DFT results

- LaIr3Pt2 (P6/mmm), Ba_{La} defect, 1 of 6 replaced: BEEF-vdW (remark: doubtful: it includes the strain energy of another functional's geometry) ΔE_sub 2.1 eV